With SCAN, we obtain for IrRu (#164) (remark: doubtful: the average over energy may be far from the value at the Fermi level itself, and can even change the other way) a DOS near E_F (about ±0.2 eV) of 0.786 states/eV per atom.

With rev-vdW-DF2, we obtain for CSe2 (#136) a computed band-gap energy of 2.23 eV.

With DD-r²SCANH, we obtain for Ti2PbSiO6 (#225) (at p = 8 GPa) a computed lowest direct band-gap energy E_dir of 2.548 eV.

With GAM, we obtain for Pb4GaTaO8 (Cmmm) (at 2 GPa) an electron effective mass m* of 0.37 mₑ.

With DFT-PBEsol, we obtain for AlMnPd6 (P4/mmm) a second-order elastic constant C13 of 162.8 GPa, a second-order elastic constant C33 of 236.2 GPa, a second-order elastic constant C44 of 94.24 GPa, a maximum local spin moment of 3.794 μB, a Poisson's ratio (Hill) of 0.351 and a v_L (polycrystal) of 5.079 km s⁻¹.

Calculations on AlRu3Co4 (#8) with DFT-PBEsol yield a DOS near E_F (about ±0.2 eV) of 1.166 states/eV per atom, a spin polarization ratio near the Fermi energy of -19.70 % and a maximum local spin moment of 1.441 μB.

Calculations on TaCo2Ni (I-4m2) (+4.5% shear strain between [100] and [001]) with EAM (force field) yield an elastic strain energy of 7.718 meV atom⁻¹ and a shear component of the stress tensor of 4.520 GPa.

With DFT-PBEsol, we obtain for Ga2O3 (Cmcm) (on the lattice of Al2O3) a hole eff. mass (directional harmonic avg.) of 1.461 mₑ.